NbW5Mo6 (Immm, No. 71) by PET-OMat-S (machine-learned potential) (remark: without LO-TO splitting) → ω_max(Γ) 259 1/cm
Ba2LaRuO6 (R-3), +0.8% uniaxial strain along [1-100] by DFT (r2SCAN) → magnetic moment per atom 0.30 μB/atom
PbH4 (C2/c, No. 15) by HSE06+D3 → shortest bond length from Pb to its first coordination sphere 1.749 angstrom, longest Pb–X distance (X = first-shell neighbor) 1.751 angstrom
Sc8Si4TeSe3 (R-3m) by DFT (r2SCAN) → elastic stiffness coefficient c44 60.56 GPa, Voigt-Reuss-Hill Poisson ratio ν_VRH 0.245, polycrystalline longitudinal sound velocity 5.853 km s⁻¹, polycrystalline shear wave velocity 3.399 km s⁻¹, Debye temperature from elastic constants 405.1 K